| crystal | symmetry | case | functional | remark | result |
|---|---|---|---|---|---|
| amorphous In-Zn oxide (In:Zn = 1:1) | - | In atom (bonded to 5 O; 2.70 Å from the defect) at an O vacancy (charge +2; the missing O was bonded to 2 In and 2 Zn; nearest metals In at 2.2 Å, Zn at 2.3 Å, Zn at 2.5 Å, In at 2.7 Å and Zn at 2.9 Å) | HSE06 on r²SCAN geometries | such values missed their lab check, which had only other elements; a learned potential made the glass; includes a lasting rearrangement of the glass | quadrupole coupling C_Q of ¹¹⁵In -166 MHz |
| aqueous species Sr(C<sub>2</sub>H<sub>7</sub>O<sub>7</sub>P<sub>2</sub>)(H<sub>2</sub>O)<sub>7</sub>⁺ | - | capped square antiprismatic, singlet, ligand bound by 2 phosphoryl O, protonated at alcohol O and phosphoryl O ×3; ligand, in any protonation state: 1-hydroxyethane-1,1-diphosphonate | B3LYP-D4/C-PCM with no outer waters | - | O-H bond length of the most positive H 0.974 Å; zero-point energy 745.9 kJ/mol; coordination number of Sr 9 |
| dissociation of adsorbed CH<sub>2</sub>CH to adsorbed CH<sub>2</sub> and CH on Si-terminated HfSi(210) (lattice constants b < c < a) | - | - | r²SCAN+rVV10//rev-vdW-DF2 | the same calculation in rev-vdW-DF2 missed its lab check | activation barrier from the adsorbed reactant 1.75 eV |
| α-Al2O3 | R-3c | Si on Al's site next to interstitial H, net spin 0 μB at charge 0 and 1 μB at charge -1 | HSE06 hybrid DFT | such energies were too low in their lab check | vertical photoionization energy (electron release from charge -1) 3.43 eV; vertical emission energy if radiative (hole capture at charge -1) 4.68 eV |
| monoclinic zirconium oxide | - | complex formed by Y replacing Zr and an O vacancy, lowest-energy configuration for each charge state | HSE06 hybrid DFT | not checked against measurements | lowest principal value of the elastic dipole (positive if it expands the crystal) (charge +1, Fermi level at the valence band top) 4.0 eV; middle principal value of the elastic dipole (positive if it expands the crystal) (charge +1, Fermi level at the valence band top) 6.6 eV; highest principal value of the elastic dipole (positive if it expands the crystal) (charge +1, Fermi level at the valence band top) 8.1 eV |
| dissociation of Rh(CH<sub>2</sub>CHCH<sub>2</sub>)(CO)<sub>2</sub>* into Rh(CO)<sub>2</sub>* and CH<sub>2</sub>CHCH<sub>2</sub>* on the Rh(211) surface precovered with CH<sub>2</sub>CHCH<sub>2</sub> at 1.9 nm⁻² | - | 1.07 nm² surface supercell | rev-vdW-DF2 | this method missed its lab check on clean surfaces' barriers; the layer rearranges into a higher form than its reference, and a lower one may exist; the clean surface was searched harder than the layer; the clean surface's value is doubtful | energy of the transition state less that on the clean surface, both relative to the gas 0.78 eV |
| uncovered (110) surface of TiO<sub>2</sub> with the rutile structure | - | ordered monolayer of the alcohol C4H10O (R-OH → RO* + H*, R = butyl, H* on a surface anion) | BEEF-vdW on rev-vdW-DF2 geometries | this kind of calculation missed its lab check; sensitive to the slab's thickness; at one density or more, not every molecule is bonded to the surface; at one density or more, protons moved, so the layer isn't quite the equation's product | packing density with the lowest energy per molecule (out of 2.61, 3.49 and 5.23) 3.49 molecules/nm² |
| acid attack by aqueous H<sub>3</sub>O⁺ on the silicon nitride model cluster Si(OH)<sub>3</sub>-NHSiH<sub>3</sub> with hydrolysis of its Si–N bond | - | no added explicit water, 1 mol L⁻¹ etchant, associative reaction path | ωB97M-V/C-PCM//B3LYP-D4 | this method missed its lab check; the change with temperature is unreliable; with so few waters the barrier may be far off; ωB97M-V's Si-N barriers are far below those from measured etch rates | log10 of the Eyring rate per bond in s⁻¹ (80 °C, 1 mol/L of etchant) 4.2; log10 of the Eyring rate per bond in s⁻¹ (160 °C, 1 mol/L of etchant) 5.8 |
| CC(CF<sub>3</sub>)O on the (100) surface of iridium | - | - | rev-vdW-DF2 | this method missed its lab check | formation energy (against CH4(g), H2O(g), HF(g) and H2(g)) 4.93 eV |
| TaSi2 | P6222 | C40 structure, in shear on (0001) along [-12-10], other stresses relaxed | r2SCAN meta-GGA | - | strain energy (at 20% shear strain) 237.7 meV/atom; strain energy (at 20.5% shear strain) 248.3 meV/atom; strain energy (at 21% shear strain) 257.9 meV/atom; strain energy (at 21.4% shear strain) 266.6 meV/atom; strain energy (at 21.9% shear strain) 274.4 meV/atom; strain energy (at 22.8% shear strain) 283.1 meV/atom |
| bare Au(111) substrate | - | ordered monolayer of the thiol C6H5F9S (R-SH → RS* + ½ H2, R = 1H,1H,2H,2H-perfluorohexyl), surface density 2.75 molecules per nm², 1 in each cell | BEEF-vdW on rev-vdW-DF2 geometries | not checked against measurements; without the metal adatoms that real thiolates bind; without the herringbone reconstruction | reaction energy per molecule (from the uncoated surface and the gas, negative if favourable) -0.56 eV |
| adsorbate-free Co(0001) | - | surface Co atom (bonded to 9 Co, and to C of the adsorbate; 0.1 Å above the adsorbate-free surface's top heavy atom) beside intact adsorbed Pt(MeCp)Me3, θ = 1.19 nm⁻² | r²SCAN+rVV10 | at best metastable, as a reacted form is lower | shortest bond length Co-Co 2.41 Å; longest bond length Co-Co 2.51 Å; bond length Co-C (to the adsorbate) 2.24 Å |
| the aqueous reaction HF + SiF3(SiH(SiH3)2) → SiF4 + SiH2(SiH3)2 | - | undissociated molecules at 1 mol/L in pure water, no explicit solvent | DLPNO-CCSD(T)/CBS//B3LYP-D4 plus ωB97M-V/SMD solvation | checked against only a few measurements; the continuum hydrates HF too weakly | Gibbs energy of reaction at 25 °C -126.7 kJ/mol |
| w-aluminum nitride | - | complex formed by Si replacing Al and Si replacing Al, q = 0, point group C1, approximately Cs | RPBE at r²SCAN's lattice | - | bond length Si-N (the shortest at the defect) 1.723 Å; mean distance from Si to 3 N neighbours (for the defect's Si with the longer distance to its nearest N) 1.795 Å |
| amorphous InGaZnO4 | - | Zn atom (with a share of the trapped electrons; neighbours O at 1.98, 2.01 and 2.10 Å; nearest metal Ga at 2.50 Å; 1.64 Å from the defect) at an O vacancy with one H 2.2 Å away (charge -1; as H on metal; the missing O was bonded to 1 Ga and 2 Zn; the metals nearest to the vacant site are Zn at 1.6 Å, Ga at 1.7 Å, Zn at 1.7 Å, Zn at 2.7 Å and Zn at 3.3 Å) | HSE06 on r²SCAN geometries | such values missed their lab check; a learned potential made the glass; it may ionize in a larger cell; metals trap two of the electrons, and in HSE06 such forms are almost never as stable as charge +1 | quadrupole coupling C_Q of ⁶⁷Zn 10.9 MHz; field-gradient asymmetry η 0.60 |
| hydroxylated wurtzite ZnO(0001) (5.6 bridging OH/nm²) | - | C atom (in C3H9Si; bonded to 3 H and Si; one of 3 alike) of reacted SiHMe3 (split into C3H9Si (on O) and H (on Zn)), θ = 0.92 nm⁻² | r²SCAN on r²SCAN+rVV10 geometries | the slab has an unscreened polarization field; other products may be lower | Bader charge of C (ground state) -0.71 e; Bader charge of C (with the core hole, counting its charge) -1.38 e; adsorbate's gain of Bader electrons with the core hole (which overstates the charge transfer) 0.09; range of the initial-state C 1s shifts over the like atoms (highest less lowest) 0.11 eV |
| dysprosium(III) oxide | No. 206 | Rh replacing Dy, Wyckoff 8a site, 6-fold coordinated by O, mean neighbour distance 2.28 Å | DD-RSH-CAM | - | distance from the Rh atom to its nearest neighbour, O (charge +4) 1.89 Å; displacement of the Rh atom from the lattice site (charge +4) 0.00 Å; distance from the Rh atom to its nearest neighbour, O (charge +2) 1.96 Å; displacement of the Rh atom from the lattice site (charge +2) 0.00 Å; distance from the Rh atom to its nearest neighbour, O (charge +1) 2.00 Å; displacement of the Rh atom from the lattice site (charge +1) 0.00 Å |
| diamond cubic silicon | No. 227 | complex formed by substitutional S and substitutional Te, charge +1, spin 1/2, about Cs symmetry, nucleus: Si with 1 S at 2.31 Å and 3 Si at 2.33 to 2.35 Å, with the most spin, mean of 2 alike | r²SCAN on HSE06 geometries | probably depends on the cell's size; sensitive to the k-mesh; the isotropic part lacks core polarization | isotropic ²⁹Si hyperfine coupling a -33.7 MHz; axial ²⁹Si hyperfine coupling b (A∥ = a + 2b) -9.14 MHz |
| H elimination from adsorbed cyclo[CH(CH<sub>2</sub>CH<sub>3</sub>)CH<sub>2</sub>CH<sub>2</sub>CH<sub>2</sub>CH<sub>2</sub>] to adsorbed cyclo[C(CH<sub>2</sub>CH<sub>3</sub>)CH<sub>2</sub>CH<sub>2</sub>CH<sub>2</sub>CH<sub>2</sub>] plus adsorbed H on the Al-terminated NiAl(100) surface | - | - | rev-vdW-DF2 | further bonds break past the saddle | C-H distance in the transition state (breaking bond) 2.20 Å; magnitude of the transition state's imaginary frequency (rigid slab) 43 cm-1; net Bader charge on the adsorbate in the transition state -0.74 e; zero-point correction to the forward barrier -0.25 eV |
| α-quartz germanium oxide | No. 152 | complex formed by Al replacing Ge and N replacing O, charge 0, spin 1, about C1 symmetry, nucleus: N with 1 Ge at 1.88 Å and 1 Al at 1.97 Å, part of the defect and with the most spin | r²SCAN on HSE06 geometries | in a test radical the isotropic part was over 25% off the all-electron value | isotropic ¹⁴N hyperfine coupling a 50.4 MHz; axial ¹⁴N hyperfine coupling b (A∥ = a + 2b) -21.8 MHz |
| the gas-phase protolysis MoF5 + (CH3)3CNH2 → Mo((CH3)3CNH)F4 + HF | - | - | transition-state theory with Eckart tunneling on r²SCAN-D4//ωB97X-D3(BJ) | the same calculation in ωB97M-V missed its lab check on rates; overstated, as the saddle lies below the reactants | log10 of the rate constant in cm³ molecule⁻¹ s⁻¹ (100 °C, high-pressure limit) -13.3; log10 of the rate constant in cm³ molecule⁻¹ s⁻¹ (200 °C, high-pressure limit) -13.8; log10 of the rate constant in cm³ molecule⁻¹ s⁻¹ (300 °C, high-pressure limit) -14.1; log10 of the rate constant in cm³ molecule⁻¹ s⁻¹ (400 °C, high-pressure limit) -14.3 |
| a Ga dangling bond (backed by three N) with added SH near the interface of SiO2 on the polar faces of GaN | - | 0.7 Å into the GaN from interface 1, the Ga face, (0001), of GaN against SiO2 | HISS | one site in one model; a lower structure may be missing; the passivant also bonds to other atoms; a nearby site is lower; a lower state of another sort isn't counted; its depth differs with its charge; the same calculation in HSE06 missed its lab check | transition level above valence band of GaN (+2/0) 1.49 eV |
| a-InGaO (In:Ga = 1:2) | - | Ga atom (bonded to 6 O at 1.93 to 2.12 Å), quenched sample no. 3, free of defects | r2SCAN meta-GGA | such values missed their lab check; a learned potential made the glass | quadrupole coupling C_Q of ⁷¹Ga -12.9 MHz; field-gradient asymmetry η 0.89 |
| interstitial O in a heterostructure of monoclinic HfO<sub>2</sub>(010) between TiN(001) electrodes carrying 7.5 extra O per square nanometre | - | sheet concentration of 9.4×10¹³ cm⁻² in monoclinic-phase HfO<sub>2</sub>, located 5.5 Å from the electrode's outer atomic plane at interface 1 | HSE06 hybrid DFT | one site in one model; includes a wider rearrangement of the stack; a lone defect's would differ; far spins add noise; only one void was searched; not checked against measurements | formation energy at the electrode's Fermi level (against O2 molecules) -0.54 eV |